Computed values

Task: estimate the HSE06 result for a defect pair of gallium incorporated on the hafnium sublattice and tungsten incorporated on the hafnium sublattice (GaHf–WHf) in HfZrO4 (space group Pc) (alloy with ordered site occupancies, energetically preferred defect structure taken separately for each charge) (remark: the supercell may bias an open shell's anisotropy; it may have changed its form; not checked against measurements).
Answer: CTL (+1/0) referenced to the valence band edge, +2% in-plane biaxial strain on (001) 3.428 eV